When Al3 Au1 Si2 Y3 (space group P$\bar{6}$2m, no. 189) is calculated with PET-OMat-S (machine-learned potential), the Hill-averaged shear modulus G$_H$ is 46.42 GPa, the polycrystalline Young's modulus (Hill) is 119.0 GPa, the C11 is 134.6 GPa, the C12 is 72.58 GPa, the C13 is 60.49 GPa and the C33 is 164.8 GPa. When Cd2 Hg1 S2 Sn1 Te2 (space group Cm, no. 8) is calculated with PET-OMat-S (machine-learned potential), the Hill-averaged shear modulus G$_H$ is 6.27 GPa, the polycrystalline Young's modulus (Hill) is 17.55 GPa, the highest zone-center phonon frequency of the computed cell is 249.1 cm-1, the Poisson's ratio (Hill) is 0.398, the aggregate compressional wave velocity V$_P$ is 2.605 km/s and the speed of sound (shear waves, polycrystal) is 1.072 km/s.